Simulation summary

According to EAM (force field), rhombohedral CoNi3Cu3 [R3m] has a G_H of 68.26 GPa, a VRH-averaged elastic modulus E of 177.6 GPa, an elastic stiffness constant C11 of 271.9 GPa, an elastic stiffness constant C12 of 105.6 GPa, an elastic stiffness constant C13 of 78.71 GPa and an elastic stiffness constant C33 of 269.0 GPa.
According to MACE-MPA-0 (machine-learned potential), KBiSe2 [R3m] has a G_H of 15.72 GPa, a VRH-averaged elastic modulus E of 40.39 GPa, an elastic stiffness constant C11 of 55.49 GPa, an elastic stiffness constant C12 of 22.69 GPa, an elastic stiffness constant C13 of 17.56 GPa and an elastic stiffness constant C33 of 54.63 GPa.
At the MACE-MPA-0 (machine-learned potential) level, cubic NaBa2O6I [Fm-3m] shows a G_H of 47.03 GPa, a VRH-averaged elastic modulus E of 115.6 GPa, an elastic stiffness constant C11 of 129.1 GPa, an elastic stiffness constant C12 of 42.23 GPa, an elastic stiffness constant C44 of 49.60 GPa and a ν_H of 0.229.
According to MACE-MPA-0 (machine-learned potential), Ba3Al2SnO9 [P-3m1] has a G_H of 67.34 GPa, a VRH-averaged elastic modulus E of 172.3 GPa, an elastic stiffness constant C11 of 227.1 GPa, an elastic stiffness constant C12 of 87.32 GPa, an elastic stiffness constant C13 of 77.90 GPa and an elastic stiffness constant C33 of 232.4 GPa.